Relaxed structures from a DFT study of the ligand transfer F* + TiCl4 → Cl* + TiFCl3, which hands Cl to a top Zr atom (originally bonded to 5 F and 3 O; already with 1 Cl in place of as many F) on fluorinated monoclinic ZrO2(-111), with 18.0 F per nm²

They can include metastable forms and reference structures, such as a clean host or a free molecule. Learned potentials proposed many of the starting structures, and made any amorphous part.

A slab (Cl5F47O48TiZr36), relaxed in r2SCAN+rVV10 with the first 48 atoms held:
137
Lattice="11.9703 0 0 -4.9808 11.1149 0 0 0 27.5" pbc="T T F"
F 9.416 1.998 6.005
F 3.769 5.708 6.004
F -1.879 9.416 6
F 6.556 1.361 6.582
F 0.907 5.067 6.582
F 7.224 8.771 6.582
F 2.499 2.951 6.812
F 8.819 6.657 6.812
F 3.168 10.36 6.813
F -0.054 2.424 6.918
F 6.268 6.127 6.92
F 0.618 9.832 6.919
F 1.662 0.015 7.116
F 7.983 3.722 7.116
F 2.332 7.427 7.116
F 10.669 0.321 7.457
F 5.018 4.027 7.456
F -0.633 7.733 7.457
Zr 9.733 2.516 7.792
Zr 4.082 6.221 7.793
Zr -1.568 9.925 7.79
O 4.276 0.652 7.855
O -1.375 4.358 7.854
O 4.945 8.062 7.856
Zr 6.382 0.217 8.083
Zr 0.73 3.923 8.081
Zr 7.05 7.628 8.082
Zr 3.832 2.529 8.253
Zr -1.818 6.235 8.253
Zr 4.502 9.94 8.254
F 8.421 0.907 8.529
F 2.77 4.612 8.528
F -2.88 8.319 8.529
Zr 0.496 0.382 8.725
Zr 6.815 4.087 8.724
Zr 1.165 7.793 8.724
F 1.828 2.098 8.913
F 8.149 5.802 8.914
F 2.499 9.507 8.915
O 5.924 2.207 8.965
O 0.273 5.912 8.964
O 6.593 9.617 8.966
O -0.662 2.122 9.224
O 5.658 5.827 9.225
O 0.008 9.533 9.225
O 8.57 3.279 9.473
O 2.92 6.984 9.473
O -2.73 10.69 9.473
O 3.852 2.966 10.198
O -1.8 6.669 10.201
O 4.522 10.373 10.199
O 6.655 0.244 10.512
O 1.007 3.948 10.513
O 7.328 7.649 10.519
O 0.223 0.286 10.841
O 6.543 3.994 10.84
O 0.893 7.698 10.838
Zr 5.555 2.02 11.125
Zr -0.092 5.726 11.124
Zr 6.228 9.429 11.129
O 4.25 0.461 11.309
Zr -0.288 2.363 11.34
O -1.397 4.167 11.303
Zr 6.038 6.066 11.344
O 4.921 7.872 11.308
Zr 0.383 9.771 11.335
Zr 8.608 3.544 11.543
Zr 2.958 7.248 11.543
Zr -2.695 10.947 11.543
O 9.719 1.736 11.56
O 4.072 5.443 11.57
O -1.582 9.142 11.564
Zr 8.421 0.179 11.744
Zr 2.767 3.885 11.748
Zr -2.883 7.582 11.758
O 1.774 1.908 12.031
O 8.102 5.607 12.042
O 2.446 9.321 12.028
O 7.319 1.961 12.37
O 1.67 5.665 12.371
O -3.98 9.364 12.376
O 4.465 2.928 12.681
O -1.167 6.636 12.686
O 5.148 10.349 12.684
O -0.268 2.612 13.412
O 6.084 6.345 13.406
O 0.409 10.019 13.403
O 9.011 3.785 13.647
O 2.667 0.082 13.655
O 3.338 7.51 13.656
O 2.392 3.69 13.899
F 6.487 3.815 13.934
O -3.246 7.388 13.914
O 3.071 11.108 13.89
F 0.18 0.097 13.974
F 0.857 7.508 13.97
Zr 1.51 1.817 14.138
Zr 2.182 9.236 14.14
Zr 7.836 5.507 14.161
F 5.543 1.263 14.325
F -0.092 4.968 14.382
F 6.218 8.7 14.356
Zr 4.487 3.366 14.62
Zr -1.147 7.074 14.627
Zr 5.16 10.789 14.628
Zr 7.578 1.976 14.772
Zr 1.955 5.68 14.789
Zr -3.708 9.38 14.8
O 4.055 5.253 14.95
O 9.686 1.558 15.025
O -1.602 8.949 15.019
Zr -1.421 3.383 15.125
Zr 4.912 7.096 15.097
Zr -0.746 10.793 15.098
F 3.298 1.874 15.426
F -2.331 5.573 15.427
F 3.963 9.3 15.428
F 0.351 2.188 15.749
F 6.638 5.863 15.754
F 1.013 9.586 15.755
F 8.316 3.53 15.906
F 5.864 2.9 16.022
F 2.777 7.145 15.98
F -2.907 10.866 15.972
F 0.199 6.656 16.066
F 6.497 10.361 16.068
F 7.431 0.806 16.261
F 1.806 4.527 16.287
F 8.086 8.226 16.294
F 4.571 0.206 16.879
F 5.268 7.652 16.867
Cl -1.16 3.828 17.433
Cl 4.419 4.656 18.231
Cl 7.751 5.91 18.718
Cl 7.111 2.452 19.047
Ti 6.295 4.435 19.352
Cl 5.874 4.714 21.459

A slab (Cl5F47O48TiZr36), relaxed in r2SCAN+rVV10 with the first 48 atoms held:
137
Lattice="11.9703 0 0 -4.9808 11.1149 0 0 0 27.5" pbc="T T F"
F 9.416 1.998 6.005
F 3.769 5.708 6.004
F -1.879 9.416 6
F 6.556 1.361 6.582
F 0.907 5.067 6.582
F 7.224 8.771 6.582
F 2.499 2.951 6.812
F 8.819 6.657 6.812
F 3.168 10.36 6.813
F -0.054 2.424 6.918
F 6.268 6.127 6.92
F 0.618 9.832 6.919
F 1.662 0.015 7.116
F 7.983 3.722 7.116
F 2.332 7.427 7.116
F 10.669 0.321 7.457
F 5.018 4.027 7.456
F -0.633 7.733 7.457
Zr 9.733 2.516 7.792
Zr 4.082 6.221 7.793
Zr -1.568 9.925 7.79
O 4.276 0.652 7.855
O -1.375 4.358 7.854
O 4.945 8.062 7.856
Zr 6.382 0.217 8.083
Zr 0.73 3.923 8.081
Zr 7.05 7.628 8.082
Zr 3.832 2.529 8.253
Zr -1.818 6.235 8.253
Zr 4.502 9.94 8.254
F 8.421 0.907 8.529
F 2.77 4.612 8.528
F -2.88 8.319 8.529
Zr 0.496 0.382 8.725
Zr 6.815 4.087 8.724
Zr 1.165 7.793 8.724
F 1.828 2.098 8.913
F 8.149 5.802 8.914
F 2.499 9.507 8.915
O 5.924 2.207 8.965
O 0.273 5.912 8.964
O 6.593 9.617 8.966
O -0.662 2.122 9.224
O 5.658 5.827 9.225
O 0.008 9.533 9.225
O 8.57 3.279 9.473
O 2.92 6.984 9.473
O -2.73 10.69 9.473
O 3.852 2.965 10.196
O -1.799 6.672 10.198
O 4.522 10.371 10.205
O 6.659 0.243 10.519
O 1.005 3.947 10.508
O 7.326 7.653 10.518
O 0.223 0.286 10.842
O 6.543 3.991 10.84
O 0.894 7.701 10.838
Zr 5.555 2.02 11.126
Zr -0.091 5.724 11.121
Zr 6.226 9.431 11.134
O 4.25 0.461 11.308
Zr -0.289 2.363 11.337
O -1.4 4.166 11.295
Zr 6.037 6.066 11.34
O 4.923 7.873 11.318
Zr 0.387 9.772 11.34
Zr 8.609 3.543 11.541
Zr 2.956 7.248 11.543
Zr -2.693 10.949 11.543
O 9.718 1.735 11.562
O 4.071 5.444 11.564
O -1.578 9.144 11.57
Zr 2.768 3.888 11.742
Zr 8.422 0.175 11.758
Zr -2.88 7.582 11.751
O 1.773 1.912 12.028
O 8.098 5.608 12.034
O 2.452 9.316 12.038
O 7.32 1.957 12.38
O 1.667 5.666 12.364
O -3.977 9.366 12.376
O 4.467 2.936 12.674
O -1.169 6.628 12.68
O 5.149 10.35 12.705
O -0.269 2.626 13.406
O 6.071 6.319 13.406
O 0.426 10.039 13.405
O 9.011 3.793 13.644
O 2.663 0.089 13.655
O 3.334 7.488 13.656
O 2.394 3.702 13.895
O -3.247 7.383 13.898
O 3.074 11.099 13.909
F 0.179 0.112 13.96
F 6.49 3.805 13.951
F 0.849 7.513 13.957
Zr 1.509 1.828 14.129
Zr 7.832 5.509 14.155
Zr 2.183 9.228 14.152
F 5.527 1.289 14.337
F 6.229 8.68 14.347
F -0.092 4.97 14.382
Zr 4.478 3.371 14.621
Zr -1.152 7.067 14.62
Zr 5.176 10.787 14.651
Zr 7.576 1.976 14.76
Zr 1.951 5.691 14.794
Zr -3.692 9.378 14.78
O 9.684 1.557 15.006
O 4.051 5.256 15.007
O -1.583 8.949 14.979
Zr -1.427 3.386 15.119
Zr 4.913 7.094 15.094
Zr -0.743 10.799 15.105
F 3.282 1.882 15.428
F -2.338 5.57 15.424
F 3.987 9.281 15.42
F 0.338 2.177 15.739
F 6.664 5.89 15.761
F 1.01 9.583 15.76
F 8.321 3.508 15.908
F 2.743 7.183 15.967
F 6.596 10.314 16.035
F -2.864 10.839 15.975
F 5.801 2.956 16.06
F 0.199 6.658 16.059
F 7.347 0.838 16.254
F 1.808 4.534 16.292
F 8.143 8.204 16.272
F 4.569 0.208 16.887
F 5.23 7.608 16.884
Cl -1.15 3.846 17.423
Cl 9.584 0.176 18.11
Cl 1.063 1.026 18.739
Cl 6.934 8.841 19.299
Ti 6.373 10.926 19.368
Cl 10.836 0.334 21.407

A slab (Cl5F47O48TiZr36), relaxed in r2SCAN+rVV10 with the first 48 atoms held:
137
Lattice="11.9703 0 0 -4.9808 11.1149 0 0 0 27.5" pbc="T T F"
F 9.416 1.998 6.005
F 3.769 5.708 6.004
F -1.879 9.416 6
F 6.556 1.361 6.582
F 0.907 5.067 6.582
F 7.224 8.771 6.582
F 2.499 2.951 6.812
F 8.819 6.657 6.812
F 3.168 10.36 6.813
F -0.054 2.424 6.918
F 6.268 6.127 6.92
F 0.618 9.832 6.919
F 1.662 0.015 7.116
F 7.983 3.722 7.116
F 2.332 7.427 7.116
F 10.669 0.321 7.457
F 5.018 4.027 7.456
F -0.633 7.733 7.457
Zr 9.733 2.516 7.792
Zr 4.082 6.221 7.793
Zr -1.568 9.925 7.79
O 4.276 0.652 7.855
O -1.375 4.358 7.854
O 4.945 8.062 7.856
Zr 6.382 0.217 8.083
Zr 0.73 3.923 8.081
Zr 7.05 7.628 8.082
Zr 3.832 2.529 8.253
Zr -1.818 6.235 8.253
Zr 4.502 9.94 8.254
F 8.421 0.907 8.529
F 2.77 4.612 8.528
F -2.88 8.319 8.529
Zr 0.496 0.382 8.725
Zr 6.815 4.087 8.724
Zr 1.165 7.793 8.724
F 1.828 2.098 8.913
F 8.149 5.802 8.914
F 2.499 9.507 8.915
O 5.924 2.207 8.965
O 0.273 5.912 8.964
O 6.593 9.617 8.966
O -0.662 2.122 9.224
O 5.658 5.827 9.225
O 0.008 9.533 9.225
O 8.57 3.279 9.473
O 2.92 6.984 9.473
O -2.73 10.69 9.473
O 3.857 2.963 10.192
O -1.802 6.676 10.194
O 4.521 10.377 10.221
O 6.67 0.244 10.544
O 1.004 3.939 10.492
O 7.319 7.661 10.53
O 0.224 0.29 10.846
O 6.547 3.991 10.837
O 0.895 7.706 10.835
Zr 5.564 2.018 11.129
Zr -0.091 5.719 11.112
Zr 6.202 9.45 11.177
O 4.248 0.466 11.303
Zr -0.286 2.367 11.331
O -1.403 4.168 11.271
Zr 6.039 6.071 11.323
O 4.917 7.87 11.333
Zr 0.394 9.781 11.338
Zr 8.611 3.55 11.54
O 4.076 5.437 11.548
Zr 2.949 7.231 11.531
Zr -2.69 10.951 11.54
O 9.725 1.744 11.571
O -1.572 9.148 11.571
Zr 2.772 3.886 11.73
Zr -2.877 7.583 11.744
Zr 8.455 0.175 11.811
O 1.781 1.916 12.027
O 8.079 5.615 12.046
O 2.469 9.302 12.045
O 1.659 5.652 12.333
O 7.332 1.964 12.399
O -3.964 9.376 12.38
O 4.469 2.935 12.665
O -1.165 6.616 12.67
O 5.135 10.342 12.767
O -0.249 2.679 13.396
O 6.054 6.333 13.406
O 0.448 10.089 13.391
O 9.038 3.84 13.628
O 3.297 7.368 13.646
O 2.632 0.078 13.676
O 2.406 3.728 13.892
F 6.489 3.831 13.944
O -3.228 7.376 13.881
F 0.854 7.529 13.922
F 0.152 0.161 13.953
O 3.065 11.107 13.977
Zr 1.508 1.85 14.117
Zr 2.179 9.236 14.117
Zr 7.845 5.515 14.171
F 5.519 1.326 14.35
F -0.065 4.996 14.394
F 6.317 8.665 14.36
Zr 4.471 3.373 14.618
Zr -1.13 7.063 14.608
Zr -3.612 9.399 14.725
Zr 7.578 2 14.752
Zr 1.985 5.718 14.791
Zr 5.218 10.817 14.812
O -1.507 8.953 14.897
O 9.682 1.603 14.969
O 4.093 5.264 15.023
Zr 4.933 7.093 15.001
Zr -1.411 3.418 15.104
Zr -0.711 10.819 15.135
F 4.053 9.121 15.163
F 3.268 1.885 15.424
F -2.323 5.587 15.436
F 0.335 2.171 15.734
F 6.65 5.99 15.772
F 1.042 9.598 15.751
F 8.282 3.594 15.863
F 0.266 6.693 16.037
F 2.845 7.164 16.011
F 6.843 10.274 16.002
F -2.714 10.776 16.026
F 5.758 3.04 16.08
F 8.29 8.202 16.24
F 7.272 0.973 16.29
F 1.856 4.554 16.291
F 4.657 0.258 16.893
F 5.356 7.915 16.859
Cl -1.166 3.827 17.416
Cl 4.535 10.729 17.368
Ti 5.911 8.913 18.506
Cl 7.103 7.13 18.987
Cl -4.615 10.422 19.111
Cl 4.402 8.785 20.048

A slab (Cl5F47O48TiZr36), relaxed in r2SCAN+rVV10 with the first 48 atoms held:
137
Lattice="11.9703 0 0 -4.9808 11.1149 0 0 0 27.5" pbc="T T F"
F 9.416 1.998 6.005
F 3.769 5.708 6.004
F -1.879 9.416 6
F 6.556 1.361 6.582
F 0.907 5.067 6.582
F 7.224 8.771 6.582
F 2.499 2.951 6.812
F 8.819 6.657 6.812
F 3.168 10.36 6.813
F -0.054 2.424 6.918
F 6.268 6.127 6.92
F 0.618 9.832 6.919
F 1.662 0.015 7.116
F 7.983 3.722 7.116
F 2.332 7.427 7.116
F 10.669 0.321 7.457
F 5.018 4.027 7.456
F -0.633 7.733 7.457
Zr 9.733 2.516 7.792
Zr 4.082 6.221 7.793
Zr -1.568 9.925 7.79
O 4.276 0.652 7.855
O -1.375 4.358 7.854
O 4.945 8.062 7.856
Zr 6.382 0.217 8.083
Zr 0.73 3.923 8.081
Zr 7.05 7.628 8.082
Zr 3.832 2.529 8.253
Zr -1.818 6.235 8.253
Zr 4.502 9.94 8.254
F 8.421 0.907 8.529
F 2.77 4.612 8.528
F -2.88 8.319 8.529
Zr 0.496 0.382 8.725
Zr 6.815 4.087 8.724
Zr 1.165 7.793 8.724
F 1.828 2.098 8.913
F 8.149 5.802 8.914
F 2.499 9.507 8.915
O 5.924 2.207 8.965
O 0.273 5.912 8.964
O 6.593 9.617 8.966
O -0.662 2.122 9.224
O 5.658 5.827 9.225
O 0.008 9.533 9.225
O 8.57 3.279 9.473
O 2.92 6.984 9.473
O -2.73 10.69 9.473
O 3.853 2.939 10.205
O -1.79 6.684 10.19
O 4.51 10.357 10.231
O 0.998 3.958 10.516
O 7.322 7.671 10.548
O 6.682 0.237 10.568
O 0.222 0.295 10.844
O 6.543 3.968 10.837
O 0.9 7.712 10.846
Zr 5.56 2.018 11.155
Zr -0.126 5.742 11.164
Zr 6.206 9.454 11.195
O 4.253 0.478 11.341
Zr -0.291 2.38 11.328
O -1.428 4.163 11.259
Zr 6.038 6.069 11.3
O 4.925 7.86 11.352
Zr 0.416 9.784 11.357
Zr 8.617 3.522 11.515
O 4.046 5.441 11.49
Zr 2.951 7.243 11.532
O -1.552 9.168 11.538
Zr -2.685 10.96 11.522
O 9.721 1.723 11.569
Zr 2.788 3.891 11.727
Zr -2.837 7.591 11.742
Zr 8.485 0.107 11.854
O 1.777 1.921 12.01
O 8.095 5.592 11.974
O 2.472 9.277 12.12
O 1.646 5.665 12.379
O -3.935 9.41 12.388
O 7.324 1.933 12.452
O 4.535 3.01 12.709
O -1.224 6.577 12.711
O 5.14 10.301 12.767
O -0.21 2.823 13.379
O 5.993 6.135 13.37
O 0.53 10.183 13.4
O 8.875 3.736 13.648
O 3.285 7.343 13.647
O 2.598 0.125 13.677
O 8.632 7.371 13.808
O 2.424 3.735 13.887
F 0.16 0.168 13.994
F 0.728 7.531 14.02
Zr 1.465 1.888 14.087
Zr 7.8 5.503 14.054
O 3.075 11.042 14.096
Zr 2.168 9.147 14.24
F 6.354 8.595 14.346
F 5.488 1.427 14.441
F 6.492 3.75 14.489
O -1.477 9.046 14.462
Zr 7.784 1.947 14.597
F -0.124 5.129 14.563
Zr -3.553 9.388 14.649
O 9.828 1.582 14.657
Zr 4.396 3.396 14.707
Zr 1.981 5.771 14.654
Zr -1.312 7.12 14.778
Zr 5.283 10.78 14.934
Zr -0.701 10.85 15.013
O 4.028 5.304 15.084
Zr 4.973 7.081 15.052
Zr -1.393 3.431 15.189
F 4.098 9.077 15.232
F 3.156 1.868 15.414
F 9.514 5.46 15.385
F 0.297 2.134 15.734
F 6.802 6.138 15.723
F 2.388 7.429 15.843
F 0.939 9.7 15.793
F 8.595 3.245 16.008
F 6.992 10.093 16.023
F -3.004 8.001 16.077
F -2.535 10.596 16.061
F 1.767 4.733 16.243
F 7.003 1.356 16.357
F -0.237 7.026 16.354
F 5.116 3.068 16.565
F 4.693 0.483 16.848
F 5.001 7.396 16.91
Cl 9.558 0.035 17.175
Cl -0.984 3.934 17.446
Ti 5.807 1.719 18.076
Cl 7.212 3.246 18.753
Cl 1.596 11.074 19.104
Cl 4.023 2.197 19.237

A slab (Cl5F47O48TiZr36), relaxed in r2SCAN+rVV10 with the first 48 atoms held:
137
Lattice="11.9703 0 0 -4.9808 11.1149 0 0 0 27.5" pbc="T T F"
F 9.416 1.998 6.005
F 3.769 5.708 6.004
F -1.879 9.416 6
F 6.556 1.361 6.582
F 0.907 5.067 6.582
F 7.224 8.771 6.582
F 2.499 2.951 6.812
F 8.819 6.657 6.812
F 3.168 10.36 6.813
F -0.054 2.424 6.918
F 6.268 6.127 6.92
F 0.618 9.832 6.919
F 1.662 0.015 7.116
F 7.983 3.722 7.116
F 2.332 7.427 7.116
F 10.669 0.321 7.457
F 5.018 4.027 7.456
F -0.633 7.733 7.457
Zr 9.733 2.516 7.792
Zr 4.082 6.221 7.793
Zr -1.568 9.925 7.79
O 4.276 0.652 7.855
O -1.375 4.358 7.854
O 4.945 8.062 7.856
Zr 6.382 0.217 8.083
Zr 0.73 3.923 8.081
Zr 7.05 7.628 8.082
Zr 3.832 2.529 8.253
Zr -1.818 6.235 8.253
Zr 4.502 9.94 8.254
F 8.421 0.907 8.529
F 2.77 4.612 8.528
F -2.88 8.319 8.529
Zr 0.496 0.382 8.725
Zr 6.815 4.087 8.724
Zr 1.165 7.793 8.724
F 1.828 2.098 8.913
F 8.149 5.802 8.914
F 2.499 9.507 8.915
O 5.924 2.207 8.965
O 0.273 5.912 8.964
O 6.593 9.617 8.966
O -0.662 2.122 9.224
O 5.658 5.827 9.225
O 0.008 9.533 9.225
O 8.57 3.279 9.473
O 2.92 6.984 9.473
O -2.73 10.69 9.473
O 3.858 2.972 10.188
O -1.803 6.671 10.214
O 4.525 10.369 10.21
O 6.662 0.244 10.521
O 0.999 3.951 10.509
O 7.344 7.665 10.555
O 0.23 0.278 10.845
O 6.546 3.997 10.843
O 0.889 7.703 10.842
Zr 5.563 2.02 11.124
Zr -0.102 5.733 11.151
Zr 6.21 9.44 11.163
O 4.24 0.465 11.289
Zr -0.29 2.364 11.317
O -1.397 4.163 11.316
O 4.916 7.875 11.299
Zr 0.392 9.778 11.331
Zr 6.05 6.082 11.356
O 9.714 1.734 11.53
Zr 8.604 3.539 11.541
Zr 2.958 7.245 11.541
Zr -2.682 10.949 11.519
O 4.089 5.445 11.583
O -1.584 9.145 11.57
Zr 2.778 3.889 11.725
Zr 8.449 0.172 11.774
Zr -2.855 7.557 11.794
O 1.776 1.91 12.01
O 2.461 9.316 12.021
O 8.106 5.605 12.058
O 7.314 1.954 12.38
O 1.679 5.667 12.354
O -3.976 9.368 12.439
O 4.453 2.906 12.661
O -1.187 6.605 12.736
O 5.187 10.353 12.737
O -0.294 2.541 13.391
O 6.127 6.455 13.407
O 0.449 10.113 13.374
O 8.967 3.734 13.622
O 2.588 0.059 13.656
O 3.306 7.483 13.658
O 2.395 3.69 13.865
F 6.433 3.861 13.902
F 0.837 7.545 13.927
O 3.073 11.112 13.915
O -3.238 7.375 13.998
Zr 1.488 1.836 14.101
Zr 2.173 9.241 14.113
Zr 7.831 5.49 14.172
F 0.163 0.072 14.305
F 5.533 1.312 14.338
F -0.02 4.925 14.358
Zr 4.452 3.37 14.609
F 6.274 8.835 14.607
Zr -3.563 9.396 14.628
Zr 7.568 2.048 14.732
Zr -1.08 7.067 14.738
Zr 2.019 5.688 14.765
O -1.517 8.988 14.774
Zr 5.082 10.832 14.768
O 4.133 5.276 14.882
O 9.631 1.64 14.989
Zr -1.403 3.403 15.097
Zr 4.93 7.138 15.118
Zr -0.714 10.837 15.102
F -2.264 5.448 15.291
F 3.276 1.834 15.396
F 3.904 9.243 15.404
F 0.413 2.348 15.734
F 0.981 9.557 15.733
F 8.179 3.665 15.849
F 6.682 5.959 15.766
F 5.769 2.978 16.049
F 0.447 6.552 16.01
F 2.87 7.097 16.007
F -2.776 10.751 15.995
F 7.41 0.899 16.244
F 2.034 4.479 16.252
F 8.097 8.457 16.401
F -1.769 7.361 16.773
F 4.62 0.19 16.892
F 5.235 7.609 16.921
Cl 5.966 10.771 16.973
Cl -1.261 3.796 17.425
Ti -2.89 7.849 18.24
Cl 7.493 6.479 18.743
Cl -3.274 9.843 18.999
Cl -1.331 7.226 19.629

A slab (Cl2F46O48Zr36), relaxed in r2SCAN+rVV10 with the first 48 atoms held:
132
Lattice="11.9703 0 0 -4.9808 11.1149 0 0 0 27.5" pbc="T T F"
F 9.416 1.998 6.005
F 3.769 5.708 6.004
F -1.879 9.416 6
F 6.556 1.361 6.582
F 0.907 5.067 6.582
F 7.224 8.771 6.582
F 2.499 2.951 6.812
F 8.819 6.657 6.812
F 3.168 10.36 6.813
F -0.054 2.424 6.918
F 6.268 6.127 6.92
F 0.618 9.832 6.919
F 1.662 0.015 7.116
F 7.983 3.722 7.116
F 2.332 7.427 7.116
F 10.669 0.321 7.457
F 5.018 4.027 7.456
F -0.633 7.733 7.457
Zr 9.733 2.516 7.792
Zr 4.082 6.221 7.793
Zr -1.568 9.925 7.79
O 4.276 0.652 7.855
O -1.375 4.358 7.854
O 4.945 8.062 7.856
Zr 6.382 0.217 8.083
Zr 0.73 3.923 8.081
Zr 7.05 7.628 8.082
Zr 3.832 2.529 8.253
Zr -1.818 6.235 8.253
Zr 4.502 9.94 8.254
F 8.421 0.907 8.529
F 2.77 4.612 8.528
F -2.88 8.319 8.529
Zr 0.496 0.382 8.725
Zr 6.815 4.087 8.724
Zr 1.165 7.793 8.724
F 1.828 2.098 8.913
F 8.149 5.802 8.914
F 2.499 9.507 8.915
O 5.924 2.207 8.965
O 0.273 5.912 8.964
O 6.593 9.617 8.966
O -0.662 2.122 9.224
O 5.658 5.827 9.225
O 0.008 9.533 9.225
O 8.57 3.279 9.473
O 2.92 6.984 9.473
O -2.73 10.69 9.473
O 3.859 2.989 10.196
O -1.788 6.681 10.201
O 4.528 10.395 10.22
O 6.672 0.237 10.544
O 1.012 3.954 10.533
O 7.357 7.679 10.568
O 0.237 0.289 10.807
O 6.538 3.993 10.837
O 0.904 7.718 10.837
Zr 5.545 2.033 11.155
O -1.428 4.149 11.196
Zr -0.116 5.721 11.163
O 4.918 7.86 11.217
Zr 6.218 9.445 11.177
O 4.231 0.47 11.283
Zr 6.055 6.081 11.329
Zr 0.402 9.78 11.309
Zr -0.297 2.36 11.374
Zr 8.61 3.559 11.517
Zr 2.97 7.266 11.521
O -1.567 9.173 11.536
Zr -2.704 10.975 11.503
O 4.096 5.448 11.622
O 9.734 1.725 11.654
Zr 8.453 0.13 11.807
Zr 2.782 3.883 11.75
Zr -2.831 7.573 11.77
O 1.781 1.942 12.037
O 8.094 5.593 12.034
O 2.46 9.306 12.102
O 7.322 1.97 12.397
O 1.679 5.699 12.38
O -3.948 9.434 12.452
O 4.432 2.86 12.701
O -1.189 6.552 12.717
O 5.112 10.155 12.75
F -0.184 0.731 13.308
O 0.603 10.352 13.33
O -0.133 3.133 13.369
O 6.146 6.519 13.38
O 8.99 3.802 13.633
O 3.334 7.471 13.633
O 2.553 0.129 13.689
F 6.373 3.929 13.943
O -3.257 7.41 13.861
F 0.781 7.671 13.93
O 8.172 0.055 14.003
O 2.43 3.774 13.958
Zr 1.413 1.922 14.122
Zr 7.822 5.534 14.174
Zr 2.229 9.265 14.227
O -1.368 9.12 14.301
F 5.627 1.54 14.57
Zr 7.765 2.124 14.611
Zr 2.097 5.89 14.617
Zr -3.368 9.452 14.64
Zr 4.42 3.498 14.695
F 0.007 5.341 14.708
Zr 5.325 10.979 14.719
Zr -1.211 7.21 14.755
F 6.525 8.942 14.806
Zr -0.635 10.968 14.819
O 9.816 1.786 14.905
O 4.122 5.454 14.933
Zr 5.039 7.262 15.023
Zr -1.322 3.62 15.067
F 4.138 9.237 15.173
F 0.58 0.046 15.345
F 3.273 1.811 15.371
F -2.349 5.566 15.383
F 0.461 2.604 15.754
F 7.93 3.848 15.767
F 6.805 6.279 15.769
F 2.338 7.665 15.777
F 0.947 10.004 15.775
F -2.87 8.133 16.097
F -2.077 10.526 16.18
F 7.454 1.286 16.288
F 1.939 5.014 16.307
F 5.24 3.292 16.405
F -0.225 7.312 16.381
F 4.886 7.406 16.896
Cl 5.322 10.841 17.091
Cl -1.44 3.746 17.42
